Within DFT (PBE), trigonal ordered W0.5Mo0.5N in P3m1 is found to have an electronic density of states near the Fermi level (within about 0.2 eV) of 0.326 states/eV per atom.
TiNbO4 in Cmmm was studied in DFT (PBE), where its electronic density of states near the Fermi level (within about 0.2 eV) equals 0.568 states/eV per atom.
AgRu in P-6m2 was studied in DFT-LDA, where its electronic density of states near the Fermi level (within about 0.2 eV) equals 1.374 states/eV per atom and its mean magnitude of the group velocity on the Fermi surface equals 3.455 10⁵ m/s.
The (100) surface plane of C54-titanium disilicide (thickness t = 4.8 Å) was studied in DFT (PBEsol), where its electronic density of states near the Fermi level (within about 0.2 eV) equals 0.640 states/eV per atom.
Within vdW-DF2, the (101) surface plane of tetragonal dinickel boride in I4/mcm (thickness t = 4.8 Å) (remark: doubtful) is found to have an electronic density of states near the Fermi level (within about 0.2 eV) of 0.503 states/eV per atom.
Within DFT (PBE), rhombohedral PtCoSi4 in R-3m is found to have an electronic density of states near the Fermi level (within about 0.2 eV) of 0.195 states/eV per atom.
The (010) surface plane of orthorhombic W3GeSi5 in Fmm2 (thickness t = 13.7 Å) was studied in r²SCAN+SOC, where its electronic density of states near the Fermi level (within about 0.2 eV) equals 0.388 states/eV per atom.
The (010) surface plane of orthorhombic NbZr2CN2 in Imm2 (thickness t = 6.8 Å) was studied in r2SCAN meta-GGA (remark: doubtful), where its electronic density of states near the Fermi level (within about 0.2 eV) equals 0.253 states/eV per atom.